crystal	symmetry	functional	result
Ba3CuSb2O9	Cmc21	DFT (r2SCAN)	enthalpy of formation -2.18 eV per atom
Y2MgRh5B2	P4/mbm	DFT (r2SCAN)	reflectivity at 450 nm 46 %; reflectivity at 550 nm 49 %; reflectivity at 633 nm 53 %; reflectivity at 650 nm 52 %
CsAu2SbSe4	I222	r²SCAN+rVV10	enthalpy of formation -0.41 eV per atom
RbWCl6	C2/c	hybrid DFT (HSE06)	calculated minimum vertical gap between the valence and conduction bands 1.33 eV